DFT results

PbInCrF6 (P-31c) by r2SCAN+U → Bader partial charge averaged over Pb sites 1.64 e, Bader partial charge averaged over In sites 0.98 e, Bader partial charge averaged over Cr sites 2.05 e, Bader partial charge averaged over F sites -0.78 e